1. rhombohedral AlCdPS (R3m): DFT-HSE06 formation energy -0.74 eV/atom